HSE06 ΔSCF on r2SCAN geometries predicts that an In atom (with a share of the trapped electrons; neighbours O at 2.10, 2.20 and 2.21 Å; nearest metal In at 2.86 Å; 1.7 Å from the defect) at an O vacancy holding one H (charge -1; as H on metal; the missing O was bonded to 1 In, 1 Ga and 2 Zn; nearest metals In at 1.7 Å, In at 2.1 Å, Zn at 2.2 Å, Ga at 2.7 Å and Zn at 3.2 Å) in amorphous In-Ga-Zn-O (In:Ga:Zn = 1:1:2) (remark: not checked against measurements; a learned potential made the glass; metals trap two of the electrons, and in HSE06 such forms are almost never as stable as charge +1; includes a lasting rearrangement of the glass; without the cell's charged background, about 0.2 eV higher per unit of positive charge) has an In 3d chemical shift in binding energy, referenced to the average of all In sites in the defect-free film of -0.18 eV. r2SCAN ΔSCF gives an In atom (with a share of the trapped electrons; neighbours O at 2.15, 2.22, 2.32 and 2.33 Å; nearest metal In at 2.92 Å; 2.92 Å from the defect) at interstitial H (charge -1; as a hydroxyl; nearest metals In at 2.5 Å, In at 2.7 Å, Zn at 2.7 Å, In at 2.7 Å and In at 2.9 Å) in low-density amorphous InGaZnO4 (5.53 g/cm³) (remark: not checked against measurements; a learned potential made the glass; metals trap two of the electrons, and in HSE06 such forms are almost never as stable as charge +1; includes a lasting rearrangement of the glass; without the cell's charged background, about 0.2 eV higher per unit of positive charge) an In 3d chemical shift in binding energy, referenced to the average of all In sites in the defect-free film of -0.20 eV. r2SCAN ΔSCF predicts that an In atom (neighbours O at 2.14, 2.14, 2.19, 2.20 and 2.31 Å; H at 1.86 Å; nearest metal Ga at 3.01 Å; 1.86 Å from the defect) at an O vacancy holding one H (charge +1; as H on metal; the missing O was bonded to 3 In and 1 Ga; nearest metals Ga at 2.1 Å, In at 2.2 Å, In at 2.3 Å, In at 2.6 Å and Zn at 3.6 Å) in amorphous In-Ga-Zn-O (In:Ga:Zn = 3:2:1) (remark: not checked against measurements; a learned potential made the glass; without the cell's charged background, about 0.2 eV higher per unit of positive charge) has an In 3d chemical shift in binding energy, referenced to the average of all In sites in the defect-free film of -0.02 eV. r2SCAN ΔSCF gives an In atom (neighbours O at 2.06, 2.06, 2.08 and 2.10 Å; nearest metal Ga at 3.09 Å; 3.54 Å from the defect) at an O vacancy (charge +2; the missing O was bonded to 4 In; nearest metals In at 2.0 Å, In at 2.2 Å, In at 2.5 Å, Ga at 3.2 Å and In at 3.5 Å) in indium gallium oxide (amorphous, 1 In per 2 Ga) (remark: not checked against measurements; a learned potential made the glass; includes a lasting rearrangement of the glass; without the cell's charged background, about 0.2 eV higher per unit of positive charge) an In 3d chemical shift in binding energy, referenced to the average of all In sites in the defect-free film of 0.49 eV. PBEsol ΔSCF on r2SCAN geometries predicts that the F–C complex (FO–CO) in cubic indium oxide (charge +1, atom: In with 4 O at 2.16 to 2.26 Å, 1 C at 2.20 Å and 1 F at 2.44 Å, 2.2 Å from the defect) (remark: such values missed their lab check, which had only other elements) has an In 3d BE shift referenced to the same crystallographic site in the pristine host of 0.06 eV and an In 3d core-level shift with respect to the site-averaged pristine bulk value of 0.03 eV. HSE06 ΔSCF on r2SCAN geometries gives an In atom (neighbours O at 2.04, 2.08, 2.10 and 2.34 Å; H at 1.88 Å; nearest metal Ga at 3.14 Å; 1.88 Å from the defect) at an O vacancy holding two H (charge +2; as one H on metal and a hydroxyl; the missing O was bonded to 4 In; nearest metals In at 2.0 Å, In at 2.3 Å, In at 2.4 Å, In at 2.7 Å and In at 3.6 Å) in amorphous In-Ga-Zn-O (In:Ga:Zn = 2:1:1) (remark: not checked against measurements; a learned potential made the glass; without the cell's charged background, about 0.2 eV higher per unit of positive charge) an In 3d chemical shift in binding energy, referenced to the average of all In sites in the defect-free film of 0.17 eV. LAK ΔSCF on r2SCAN geometries predicts that an In atom (with a share of the trapped electrons; neighbours O at 2.19, 2.20, 2.24, 2.28 and 2.63 Å; nearest metal Ga at 2.78 Å; 1.84 Å from the defect) at an O vacancy (charge 0; the missing O was bonded to 2 In and 1 Ga; nearest metals Ga at 1.4 Å, In at 1.8 Å, In at 2.3 Å, Zn at 2.7 Å and Zn at 3.4 Å) in amorphous In-Ga-Zn-O (In:Ga:Zn = 4:2:3) (remark: not checked against measurements; a learned potential made the glass) has an In 3d chemical shift in binding energy, referenced to the average of all In sites in the defect-free film of -0.32 eV. LAK ΔSCF on r2SCAN geometries gives an In atom (neighbours O at 2.12, 2.15, 2.16, 2.24, 2.29 and 2.32 Å; nearest metal Ga at 3.02 Å; 2.46 Å from the defect) at interstitial H (charge +1; as a hydroxyl; nearest metals Zn at 2.4 Å, In at 2.5 Å, In at 2.8 Å, Ga at 2.9 Å and Zn at 2.9 Å) in amorphous In-Ga-Zn-O (In:Ga:Zn = 1:3:2) (remark: not checked against measurements; a learned potential made the glass; without the cell's charged background, about 0.2 eV higher per unit of positive charge) an In 3d chemical shift in binding energy, referenced to the average of all In sites in the defect-free film of 0.27 eV. r2SCAN ΔSCF predicts that an In atom (neighbours O at 2.09, 2.12, 2.13, 2.14 and 2.15 Å; nearest metal Zn at 2.96 Å) in amorphous In-Zn oxide (In:Zn = 1:3) (defect-free, quenched sample 4) (remark: not checked against measurements; a learned potential made the glass) has an In 3d chemical shift in binding energy, referenced to the average of all In sites in the defect-free film of -0.27 eV. HSE06 ΔSCF gives an In atom (bonded to 4 O at 2.07 to 2.29 Å and 1 N at 2.14 Å; bonded to the added N; 1.1 Å into the amorphous InGaZnO4 from the interface) at an O vacancy with added N (charge -1; 2.5 Å into the amorphous InGaZnO4 from the interface) in a stack of amorphous Al2O3 on amorphous InGaZnO4 (remark: atoms' shifts narrowly missed their lab check; one small model of the interface; includes a wider rearrangement of the stack) an In 3d core-level shift with respect to the mean binding energy in the interior of a-InGaZnO4 without the defect of -0.06 eV. LAK ΔSCF on r2SCAN geometries predicts that an In atom (neighbours O at 2.12, 2.16, 2.16 and 2.18 Å; H at 1.75 Å; nearest metal Ga at 3.24 Å; 1.75 Å from the defect) at interstitial H (charge -1; as H on metal; nearest metals In at 1.7 Å, Ga at 2.5 Å, Ga at 2.6 Å, Zn at 3.2 Å and Ga at 3.3 Å) in amorphous In-Ga-Zn-O (In:Ga:Zn = 2:2:1) (remark: not checked against measurements; a learned potential made the glass; usually not the lowest form at this charge; includes a lasting rearrangement of the glass; without the cell's charged background, about 0.2 eV higher per unit of positive charge) has an In 3d chemical shift in binding energy, referenced to the average of all In sites in the defect-free film of -0.40 eV. LAK ΔSCF on r2SCAN geometries predicts that an In atom (neighbours O at 2.02, 2.11, 2.19 and 2.19 Å; H at 1.91 Å; nearest metal In at 3.04 Å; 1.91 Å from the defect) at interstitial H (charge -1; as H on metal; nearest metals In at 1.9 Å, In at 1.9 Å, Ga at 2.7 Å, Zn at 3.0 Å and Zn at 3.0 Å) in amorphous In-Ga-Zn-O (In:Ga:Zn = 3:1:1) (remark: not checked against measurements; a learned potential made the glass; usually not the lowest form at this charge; includes a lasting rearrangement of the glass; without the cell's charged background, about 0.2 eV higher per unit of positive charge) has an In 3d chemical shift in binding energy, referenced to the average of all In sites in the defect-free film of 0.03 eV.